DFT results

a-B0.55C0.35N0.1 (density 3.082 g/cm³) by r2SCAN with HSE06's shift (remark: a learned potential made the glass; this method failed a lab check: refractive index) -> n(633 nm) 3.330
amorphous N42Si30C28 at 3.227 g/cm³ by r2SCAN with HSE06's shift (remark: a learned potential made the glass; this method failed a lab check: refractive index) -> n(633 nm) 2.408
a-H-N-Si-B (32 at.% N, 16 at.% Si and 14 at.% B, balance H, density 2.545 g/cm³) by r2SCAN with HSE06's shift (remark: a learned potential made the glass; this method failed a lab check: refractive index) -> n(633 nm) 2.099
amorphous Zn54Ge30Sn16 oxide by r2SCAN with HSE06's shift (remark: a learned potential made the glass) -> n(633 nm) 1.950
a-Zn0.48Ge0.3Ga0.22O1.41 by r2SCAN with HSE06's shift (remark: a learned potential made the glass) -> n(633 nm) 1.875
amorphous N31B28H22Si19 at 2.561 g/cm³ by r2SCAN with HSE06's shift (remark: a learned potential made the glass; this method failed a lab check: refractive index) -> n(633 nm) 2.626
a-Zn0.52Ga0.28W0.2O1.54 by r2SCAN with HSE06's shift (remark: a learned potential made the glass) -> n(633 nm) 1.953
a-Zn0.69W0.2In0.11O1.455 by r2SCAN with HSE06's shift (remark: a learned potential made the glass) -> n(633 nm) 2.033
a-H-C-N-Si (19 at.% C, 18 at.% N and 17 at.% Si, balance H, density 2.296 g/cm³) by r2SCAN with HSE06's shift (remark: a learned potential made the glass; this method failed a lab check: refractive index) -> n(633 nm) 1.953
a-Zn0.52In0.48O1.24 by r2SCAN with HSE06's shift (remark: a learned potential made the glass) -> n(633 nm) 2.188
a-Si-N-C-H (31 at.% N, 10 at.% C and 9 at.% H, balance Si, density 2.604 g/cm³) by r2SCAN with HSE06's shift (remark: a learned potential made the glass; this method failed a lab check: refractive index) -> n(633 nm) 2.791
a-Zn0.6Ga0.23Hf0.17O1.285 by r2SCAN with HSE06's shift (remark: a learned potential made the glass) -> n(633 nm) 1.988
a-B-N-H (46 at.% N and 8 at.% H, balance B, density 2.975 g/cm³) by r2SCAN with HSE06's shift (remark: a learned potential made the glass; this method failed a lab check: refractive index) -> n(633 nm) 2.184
a-Si–C–N (5 at.% Si, 90 at.% C and 5 at.% N, density 3.523 g/cm³) by r2SCAN with HSE06's shift (remark: a learned potential made the glass; this method failed a lab check: refractive index) -> n(633 nm) 2.560
amorphous Si73N27 at 2.443 g/cm³ by r2SCAN with HSE06's shift (remark: a learned potential made the glass; this method failed a lab check: refractive index) -> n(633 nm) 3.515
a-Zn0.79Ga0.21O1.1 by r2SCAN with HSE06's shift (remark: a learned potential made the glass) -> n(633 nm) 2.003
a-SiNH (atomic ratio Si:N:H = 40:50:10, density 2.869 g/cm³) by r2SCAN with HSE06's shift (remark: a learned potential made the glass; this method failed a lab check: refractive index) -> n(633 nm) 2.104
a-Si–B–C–N (21 at.% Si, 27 at.% B, 29 at.% C and 23 at.% N, density 2.329 g/cm³) by r2SCAN with HSE06's shift (remark: a learned potential made the glass; this method failed a lab check: refractive index) -> n(633 nm) 2.356
a-Zn0.67Ga0.2In0.13O1.16 by r2SCAN with HSE06's shift (remark: a learned potential made the glass) -> n(633 nm) 2.044
a-In0.59Si0.28Ga0.13O1.64 by r2SCAN with HSE06's shift (remark: a learned potential made the glass) -> n(633 nm) 1.886
a-Zn0.55Ge0.3Sn0.15O1.45 by r2SCAN with HSE06's shift (remark: a learned potential made the glass) -> n(633 nm) 1.931
amorphous N52B29Si19 at 3.108 g/cm³ by r2SCAN with HSE06's shift (remark: a learned potential made the glass; this method failed a lab check: refractive index) -> n(633 nm) 2.245
a-Si0.07C0.37O0.06H0.5 (density 1.902 g/cm³) by r2SCAN with HSE06's shift (remark: a learned potential made the glass; this method failed a lab check: refractive index) -> n(633 nm) 1.853
a-Si0.3N0.14O0.1H0.46 (density 1.978 g/cm³) by r2SCAN with HSE06's shift (remark: a learned potential made the glass; this method failed a lab check: refractive index) -> n(633 nm) 1.861